With PET-OMAD-S (machine-learned potential), we obtain for Ti2MoSiGe5 (space group C2) a Voigt–Reuss–Hill shear modulus of 97.38 GPa, a Young's modulus (Voigt–Reuss–Hill average) of 236.6 GPa, a Voigt-Reuss-Hill Poisson ratio ν_VRH of 0.215, a v_L (polycrystal) of 6.100 km s⁻¹, a polycrystalline shear wave velocity of 3.675 km s⁻¹ and a Debye characteristic temperature from elastic data of 491.5 K. Calculations on CsKGe2H6 (space group Pm) (on the lattice of RbKGe2H6) with DFT (r2SCAN) yield a Voigt–Reuss–Hill shear modulus of 7.62 GPa, a Young's modulus (Voigt–Reuss–Hill average) of 19.93 GPa, a Voigt-Reuss-Hill Poisson ratio ν_VRH of 0.307, a v_L (polycrystal) of 3.021 km s⁻¹ and a polycrystalline shear wave velocity of 1.594 km s⁻¹. Calculations on In8Ga2AsPSb8 (space group C222) with MACE-MPA-0 (machine-learned potential) yield a Voigt–Reuss–Hill shear modulus of 19.70 GPa, a Young's modulus (Voigt–Reuss–Hill average) of 51.65 GPa, a Voigt-Reuss-Hill Poisson ratio ν_VRH of 0.311, a hardness (Vickers, empirical estimate) of 2.975 GPa, a v_L (polycrystal) of 3.657 km s⁻¹ and a polycrystalline shear wave velocity of 1.916 km s⁻¹. Calculations on Sr2ZrSnO6 (space group P2_1/c) with SevenNet-0 (machine-learned potential) yield a Voigt–Reuss–Hill shear modulus of 75.61 GPa, a Young's modulus (Voigt–Reuss–Hill average) of 193.3 GPa, a Voigt-Reuss-Hill Poisson ratio ν_VRH of 0.278, a v_L (polycrystal) of 6.578 km s⁻¹, a polycrystalline shear wave velocity of 3.647 km s⁻¹ and a Debye characteristic temperature from elastic data of 501.2 K. Calculations on CdCr2TiO6 (space group R3) with SevenNet-0 (machine-learned potential) yield a Voigt–Reuss–Hill shear modulus of 57.78 GPa, a Young's modulus (Voigt–Reuss–Hill average) of 154.9 GPa, a single-crystal elastic constant C11 of 259.7 GPa, a single-crystal elastic constant C12 of 145.2 GPa, a single-crystal elastic constant C13 of 112.4 GPa and a single-crystal elastic constant C33 of 213.6 GPa. With MACE-MPA-0 (machine-learned potential), we obtain for USb2 (space group Pnma) a Voigt–Reuss–Hill shear modulus of 32.69 GPa, a Young's modulus (Voigt–Reuss–Hill average) of 85.53 GPa, a Voigt-Reuss-Hill Poisson ratio ν_VRH of 0.308, a v_L (polycrystal) of 3.454 km s⁻¹, a polycrystalline shear wave velocity of 1.818 km s⁻¹ and a Debye characteristic temperature from elastic data of 201.9 K. With rigid-ion Morse (force field), we obtain for Al2SiO5 (space group Cmcm) (remark: doubtful: it relaxed to a cell whose proportions differ from the given one's by over 8%) a Voigt–Reuss–Hill shear modulus of 83.92 GPa, a Young's modulus (Voigt–Reuss–Hill average) of 219.2 GPa, a Voigt-Reuss-Hill Poisson ratio ν_VRH of 0.306, a v_L (polycrystal) of 9.178 km s⁻¹, a polycrystalline shear wave velocity of 4.853 km s⁻¹ and a Debye characteristic temperature from elastic data of 764.2 K. Measurements on Al2SiO5 (andalusite, Pnnm) find a longitudinal speed of sound of 9.763 km/s (single crystal, Voigt average of single-crystal stiffnesses, Brillouin scattering) and a transverse speed of sound of 5.572 km/s (single crystal, Reuss average from single-crystal constants, Brillouin scattering). Measurements on Al2SiO5 (sillimanite, Pnma) find a shear modulus of 92.86 GPa (single crystal, isotropic average), a Young's modulus of 236 GPa (single crystal, isotropic average), a Poisson's ratio of 0.271 (single crystal, 298 K, Hill average from single-crystal elastic constants, Brillouin scattering) and a Debye temperature of 772 K (from elastic constants). Calculations on Cs3Rb2CuSbAs (space group R3m) with PET-OMat-S (machine-learned potential) yield a Voigt–Reuss–Hill shear modulus of 8.13 GPa, a Young's modulus (Voigt–Reuss–Hill average) of 20.47 GPa, a single-crystal elastic constant C11 of 26.20 GPa, a single-crystal elastic constant C12 of 10.48 GPa, a single-crystal elastic constant C13 of 4.96 GPa and a single-crystal elastic constant C33 of 34.65 GPa.